Cr3CoAs4 [P2/m] by DFT-PBEsol → enthalpy of formation -0.16 eV atom⁻¹
PtNiGeSi [Pmn2_1] by vdW-DF2 (remark: doubtful: it includes the strain energy of another functional's geometry) → enthalpy of formation -0.05 eV atom⁻¹
NbMoS2Se2 [P3m1] by r2SCAN+rVV10 (remark: doubtful: it includes the strain energy of another functional's geometry) → enthalpy of formation -0.97 eV atom⁻¹
Ta2NbCN2 [Pm] by DFT (LDA) (remark: doubtful: it includes the strain energy of another functional's geometry) → enthalpy of formation -1.09 eV atom⁻¹
MgSnSSe [R3m] by DFT-PBE → enthalpy of formation -0.81 eV atom⁻¹
PtGa2 [I4/mcm] by DFT-PBEsol (remark: doubtful: it includes the strain energy of another functional's geometry) → enthalpy of formation -0.46 eV atom⁻¹
GeZrTi2O8 [Imm2] by DFT-PBE → enthalpy of formation -2.71 eV atom⁻¹
beta-zinc pyrophosphate [C2/m] by DFT-PBE → enthalpy of formation -1.97 eV atom⁻¹; vs lab value: Zn2P2O7 (C2/c): formation enthalpy = -600 kcal/mol (single crystal, 298.15 K)
HfTiSi2O8 [I-4m2] by DFT-PBE → enthalpy of formation -2.94 eV atom⁻¹
iridium gallium antimonide Ir2GaSb [P-6m2] by DFT (LDA) (remark: doubtful: it includes the strain energy of another functional's geometry) → enthalpy of formation -0.18 eV atom⁻¹
niobium platinum silicide NbPt2Si3 [Pmc2_1] by DFT (LDA) → enthalpy of formation -0.73 eV atom⁻¹
yttrium aluminum gallium oxide YAl2GaO6 [R3] by DFT-PBEsol → enthalpy of formation -2.89 eV atom⁻¹
yttrium scandium aluminum nitride YScAlN3 [Imm2] by optB88-vdW → enthalpy of formation -1.70 eV atom⁻¹
ordered Si0.5Ge0.5 [Imm2] by SevenNet-l3i5 (machine-learned potential) → enthalpy of formation 0.00 eV atom⁻¹
Zr4S5TeSe2 [Cm] by optB88-vdW → enthalpy of formation -1.62 eV atom⁻¹
silver gallium sulfide AgGa2S4 [I4/mmm] by PBE+D3 (remark: doubtful: it includes the strain energy of another functional's geometry) → enthalpy of formation 0.02 eV atom⁻¹
palladium nickel germanide PdNiGe2 [Pmn2_1] by DFT-PBEsol → enthalpy of formation -0.40 eV atom⁻¹
AgAuB4C4 [P2/m] by DFT-PBE → enthalpy of formation 0.26 eV atom⁻¹
Ga4PAsSb2 [Pm] by DFT-PBEsol → enthalpy of formation -0.21 eV atom⁻¹
Fe-Co-Pt compound Fe2CoPt [R3m] by DFT-r2SCAN (remark: doubtful: it includes the strain energy of another functional's geometry) → enthalpy of formation -0.06 eV atom⁻¹
Nb-Ag compound NbAg [Pmma] by DFT-r2SCAN → enthalpy of formation 0.29 eV atom⁻¹
silver telluride AgTe [P6_3mc] by DFT-PBE → enthalpy of formation 0.07 eV atom⁻¹
Pb4SSe2Te [Pm] by rev-vdW-DF2 → enthalpy of formation -0.52 eV atom⁻¹
rubidium cobalt manganese fluoride RbCoMnF6 [C2/m] by PBE+U → enthalpy of formation -2.75 eV atom⁻¹
sodium gallium selenide NaGaSe2 [I4/mcm] by PET-OMat-S (machine-learned potential) → enthalpy of formation -0.84 eV atom⁻¹
cubic scandium dodecaboride by PET-OMat-S (machine-learned potential) → enthalpy of formation -0.19 eV atom⁻¹
Ta2WCN2 [P-6m2] by DFT-r2SCAN → enthalpy of formation -0.75 eV atom⁻¹
KBaSnNbO6 [F-43m] by DFT-PBEsol → enthalpy of formation -2.51 eV atom⁻¹
sodium lithium oxide NaLi2O3 [Amm2] by DFT-PBEsol → enthalpy of formation -1.29 eV atom⁻¹
barium calcium titanium oxide BaCaTi2O6 [Cm] by WC (remark: doubtful: it includes the strain energy of another functional's geometry) → enthalpy of formation -3.21 eV atom⁻¹
ordered Ta1.5Nb1.5Si [R32] by DFT (LDA) (remark: doubtful: it includes the strain energy of another functional's geometry) → enthalpy of formation -0.35 eV atom⁻¹
Ag6STeI2 [C2] by DFT-PBE → enthalpy of formation -0.13 eV atom⁻¹